Simulation summary

r²SCAN predicts that a sheet of BiCrS2Br2 (space group Pmm2) (1 layer) (remark: doubtful) has an ionization energy of 6.67 eV.
GGA-PBEsol gives ScAl2P3 (11-20) (space group P-6m2, #187) (3.6-Å-thick slab) an ionization energy of 4.96 eV.
GGA-PBE predicts that In2CO (11-20) (space group R3m, #160) (7.4-Å-thick slab) has an ionization energy of 4.82 eV.
PBEsol+D3 gives In3P2As (100) (space group I-4m2, #119) (6.4-Å-thick slab) an ionization energy of 5.06 eV.
revPBE+D3 gives a two-dimensional crystal of Hg3AsSe4I (space group P63mc, #186) (2L) (remark: doubtful) an ionization energy of 5.07 eV.
GGA-PBEsol predicts that ordered Sn0.5Ge0.5Se0.5Te0.5 (11-20) (space group R3m, #160) (8.4-Å-thick slab) has an ionization energy of 4.67 eV.
BLYP+D3(BJ) gives a two-dimensional crystal of ordered In0.5Ga0.5Se (space group R3m, #160) (4L) (remark: doubtful) an ionization energy of 5.22 eV.
GGA-PBE gives a two-dimensional crystal of tungsten disulfide an ionization energy of 5.72 eV.
DFT-LDA predicts that ordered InAs0.6Sb0.4 (100) (space group Imm2, #44) (9.0-Å-thick slab) has an ionization energy of 4.90 eV.
SCAN gives a two-dimensional crystal of Ga6Se3Te2S (remark: doubtful) an ionization energy of 6.04 eV.
r2SCAN+rVV10 gives a two-dimensional crystal of lead(II) oxide (space group P4/nmm, #129) (2L) an ionization energy of 4.54 eV.
GGA-PBEsol gives PtSeTe (11-20) (space group P3m1, #156) (3.9-Å-thick slab) an ionization energy of 4.73 eV.
HSE06@PBE predicts that a (10-10)-oriented slab of zinc oxide (thickness ~11 Å, Mg replacing the outermost Zn atoms) has an ionization energy of 6.64 eV.
vdW-DF-cx predicts that a two-dimensional crystal of PbCdTe2 (space group R3m, #160) (2L) (remark: doubtful) has an ionization energy of 5.43 eV.
vdW-DF-cx gives a two-dimensional crystal of α-platinum dioxide (space group P63mc, #186) (2L) an ionization energy of 7.07 eV.
rev-vdW-DF2 predicts that a sheet of BiSbSe3 (space group R3m) (1 layer) (remark: doubtful) has an ionization energy of 5.84 eV.